Simulation summary

We ran AMSET in r²SCAN with spin-orbit coupling on Hf₃Se₄Te₂ (space group P31m) (temperature: 300, carriers: electrons, doping: 19) and found that its mobility of electrons at 300 K by AMSET is 57 cm²/(V s), its Seebeck coefficient with 10¹⁹ electrons per cm³ at 300 K by AMSET is -304 μV/K and its peak power factor with electrons at 300 K by AMSET is 47.8 μW/(cm K²).
We ran AMSET without the carriers' screening of phonons (r²SCAN's bands fitted to HSE06's, with spin-orbit coupling) on As₂MgSe₂Te₂ (space group Pnma) and found that its mobility of electrons at 300 K by AMSET is 159 cm²/(V s), its peak power factor with electrons at 300 K by AMSET is 11.0 μW/(cm K²), its Seebeck coefficient with 10¹⁹ electrons per cm³ at 300 K by AMSET is -240 μV/K, its peak figure of merit with electrons at 300 K for an assumed lattice is 0.29, its mobility of electrons at 300 K by AMSET along the second-best axis is 131 cm²/(V s) and its rate at which polar phonons scatter electrons in the pure crystal at 300 K is 34.8 per ps.
When CaCo₄Sb₁₀Sn₂ (space group P1) (temperature: 300, bands: hse06, carriers: electrons, doping: 19) is calculated with AMSET without the carriers' screening of phonons (r²SCAN's bands fitted to HSE06's, with spin-orbit coupling), the mobility of electrons at 300 K by AMSET is 187 cm²/(V s), the mobility of electrons at 300 K by AMSET along the second-best axis is 164 cm²/(V s), the share of polar phonons in the pure crystal's scattering of electrons at 300 K is 96 %, the rate at which polar phonons scatter electrons in the pure crystal at 300 K is 18.7 per ps, the mobility with 10¹⁹ electrons per cm³ at 300 K by AMSET is 145 cm²/(V s) and the conductivity with 10¹⁹ electrons per cm³ at 300 K by AMSET is 232 S/cm.
When O₂Pd (space group Fd3̄m) (temperature: 300, carriers: electrons, doping: 19) is calculated with AMSET in r²SCAN with spin-orbit coupling, the mobility of electrons at 300 K by AMSET is 112 cm²/(V s), the Seebeck coefficient with 10¹⁹ electrons per cm³ at 300 K by AMSET is -437 μV/K and the peak power factor with electrons at 300 K by AMSET is 52.5 μW/(cm K²).
We ran AMSET without the carriers' screening of phonons (r²SCAN's bands fitted to HSE06's, with spin-orbit coupling) on In₄S₃ (space group Pnnm) (temperature: 300, bands: hse06, carriers: electrons, doping: 19) and found that its mobility of electrons at 300 K by AMSET is 100 cm²/(V s), its mobility of electrons at 300 K by AMSET along the second-best axis is 103 cm²/(V s), its share of polar phonons in the pure crystal's scattering of electrons at 300 K is 99 %, its rate at which polar phonons scatter electrons in the pure crystal at 300 K is 70.0 per ps, its mobility with 10¹⁹ electrons per cm³ at 300 K by AMSET is 92 cm²/(V s) and its conductivity with 10¹⁹ electrons per cm³ at 300 K by AMSET is 147 S/cm.
We ran AMSET (r²SCAN's bands fitted to HSE06's, with spin-orbit coupling) on BrGeSi (space group P6₃/mmc) (temperature: 300, bands: hse06, carriers: electrons, doping: 19) and found that its mobility of electrons at 300 K by AMSET is 631 cm²/(V s), its mobility of electrons at 300 K by AMSET along the second-best axis is 947 cm²/(V s), its share of polar phonons in the pure crystal's scattering of electrons at 300 K is 71 %, its rate at which polar phonons scatter electrons in the pure crystal at 300 K is 12.6 per ps, its mobility with 10¹⁹ electrons per cm³ at 300 K by AMSET is 321 cm²/(V s) and its conductivity with 10¹⁹ electrons per cm³ at 300 K by AMSET is 515 S/cm.
We ran AMSET without the carriers' screening of phonons (r²SCAN's bands fitted to HSE06's, with spin-orbit coupling) on Cu₃PSSe₃ (space group Cm) and found that its mobility of electrons at 300 K by AMSET is 276 cm²/(V s), its peak power factor with electrons at 300 K by AMSET is 15.8 μW/(cm K²), its Seebeck coefficient with 10¹⁹ electrons per cm³ at 300 K by AMSET is -252 μV/K, its peak figure of merit with electrons at 300 K for an assumed lattice is 0.37, its mobility of electrons at 300 K by AMSET along the second-best axis is 243 cm²/(V s) and its rate at which polar phonons scatter electrons in the pure crystal at 300 K is 11.3 per ps.